Simulation summary

Formula  Symmetry  Method  Result
Cu1 Ga1 Se2  P3m1, trigonal  DFT-r2SCAN  imaginary dielectric function ε_2 (interband only) at 0.5 eV 2.9; imaginary dielectric function ε_2 (interband only) at 0.75 eV 2.1; imaginary dielectric function ε_2 (interband only) at 1 eV 1.4; imaginary dielectric function ε_2 (interband only) at 1.25 eV 1.8; imaginary dielectric function ε_2 (interband only) at 1.5 eV 2.1; imaginary dielectric function ε_2 (interband only) at 2 eV 3.9
Cr1 O6 Sn1 Ta1  P-31c, trigonal  r²SCAN+U  incompressibility 199 GPa
Bi2 Fe1 O6 Pd1  P2_1/c, monoclinic  DFT-HSE06  maximum absolute local magnetic moment on Fe (atomic-sphere integration) 3.94 μ_B; maximum absolute local magnetic moment on Pd (atomic-sphere integration) 0.55 μ_B
CrCo  Cm  DFT-r2SCAN  mean Bader basin volume V_Bader of Cr 10.9 Å³; mean Bader basin volume V_Bader of Co 12.5 Å³